{"compound": "Ti4GaSi7", "space_group": "I-4m2", "system": "interstitial He", "method": "r2SCAN", "binding energy (BE) of one additional He atom [eV]": -3.95, "relaxation volume Ω_rel of an interstitial helium atom [Å3]": 9.8, "He-induced change in net cell magnetic moment (one atom added) [μ_B]": 0.00}
{"compound": "LaN", "space_group": "R3m", "method": "HSE06", "formation enthalpy [eV per atom]": -1.4, "measured": "LaN (Fm-3m): formation enthalpy = -72 kcal/mol (298 K)"}
{"compound": "MoTe2 doped to 10^20.7 cm⁻³ with niobium, grown at 800 °C in 10^0 bar of hydrogen with the anion chemical potential a fraction 0.7 of the way from the anion-poor to the anion-rich limit, and subsequently annealed at 425 °C", "method": "VASP (PBEsol)", "log10 of the p-type carrier density in 1/cm³": 20.70, "acceptor binding energy [eV]": 0.0592, "decimal logarithm of the solubility in atoms per cubic centimetre": 21.40, "supersaturation Δμ [eV]": -0.264}
{"compound": "monoclinic ScOF", "space_group": "P21/c", "method": "HSE06+D3", "calculated lowest direct bandgap [eV]": 6.62, "ρ [g/cc]": 3.95, "E_hull (compound itself excluded from the hull) [meV/atom]": -24}
{"compound": "IrB(10-11) surface", "space_group": "P63/mmc", "method": "PBE", "surface formation energy [J/m^2]": 1.8}
{"compound": "GaAuBa2", "space_group": "Amm2", "method": "r2SCAN", "volume per atom [Å3/atom]": 34}
{"compound": "Nb3Si", "space_group": "Pm-3m", "system": "(100) surface", "method": "r2SCAN", "surface formation energy [J/m^2]": 2.0}
{"compound": "Pt2Rh2UTh", "space_group": "P4/nmm", "method": "r2SCAN", "ρ [g/cc]": 15.02, "E_hull (compound itself excluded from the hull) [meV/atom]": 23, "E_coh per atom [eV per atom]": 6.59, "N(E_F) [per eV per atom]": 0.53}
{"compound": "Pt2IrZr3Sc2", "space_group": "Cmcm", "method": "r2SCAN", "magnetic moment [μ_B/atom]": 0.0}
{"compound": "Ir4OsNi3", "space_group": "P-4m2", "method": "r2SCAN", "ρ [g/cc]": 18.21, "E_hull (compound itself excluded from the hull) [meV/atom]": 78, "E_coh per atom [eV per atom]": 6.26, "N(E_F) [per eV per atom]": 0.94}
{"compound": "ThSnSe3", "space_group": "Pnma", "method": "r2SCAN+rVV10", "ρ [g/cc]": 6.94, "E_hull (compound itself excluded from the hull) [meV/atom]": 33, "E_coh per atom [eV per atom]": 4.97}
{"compound": "Pd3K2Sb", "space_group": "R-3m", "method": "r2SCAN", "volume per atom [Å3/atom]": 22}
{"compound": "B(C(F)F)Cl2, 150 °C", "method": "B3LYP-D3(BJ)", "E_TS on oxide [eV]": 0.12, "energy of reaction on the oxide [eV]": -0.73}
{"compound": "SnTlF3", "space_group": "R-3", "method": "optB86b-vdW", "calculated lowest direct bandgap [eV]": 3.34}
{"compound": "LaThSiI", "space_group": "P3m1", "method": "r2SCAN", "remark": "the magnetic order is undecided", "magnetic moment [μ_B/atom]": 0.0}
{"compound": "ScBaNaGe2O7", "space_group": "P-1", "method": "PBEsol", "calculated lowest direct bandgap [eV]": 3.93}
{"compound": "scheelite-type ReCsO4", "method": "r2SCAN", "E_ST (hole) [eV]": 0.85, "energy of the self-trapped hole level above the valence band maximum [eV]": 2.46}
{"compound": "WS2 doped to 10^19.8 cm⁻³ with niobium and grown at 600 °C with the anion chemical potential a fraction 0.1 of the way from the anion-poor to the anion-rich limit", "method": "VASP (PBEsol with hybrid band edges)", "log10 of the p-type carrier density in 1/cm³": 18.65, "acceptor binding energy [eV]": 0.186, "supersaturation Δμ [eV]": 0.0977}
{"compound": "+1.5%-strained surface of H3CO–Si–O–Si–Cl dimers", "method": "VASP (PBE, half hole)", "O 1s XPS peak shift [eV]": -0.31, "shift in 2p binding energy of the Si atom on the right [eV]": 1.67}
{"compound": "HfO4Te", "space_group": "P21/c", "method": "r2SCAN+rVV10", "ρ [g/cc]": 8.03, "E_hull (compound itself excluded from the hull) [meV/atom]": 43, "E_coh per atom [eV per atom]": 5.89}
{"compound": "ScAsTe", "space_group": "Cmcm", "method": "PBE", "ρ [g/cc]": 5.17, "E_hull (compound itself excluded from the hull) [meV/atom]": 44, "E_coh per atom [eV per atom]": 4.12, "N(E_F) [per eV per atom]": 0.33}
{"compound": "ZrLaGe", "space_group": "I4/mmm", "method": "r2SCAN", "volume per atom [Å3/atom]": 26}
{"compound": "BaGeCl4", "space_group": "C2/c", "method": "vdW-DF-cx", "volume per atom [Å3/atom]": 28}
{"compound": "ScNdTe3", "space_group": "Cmcm", "method": "r2SCAN", "E_hull (compound itself excluded from the hull) [meV/atom]": 0, "N(E_F) [per eV per atom]": 0.02}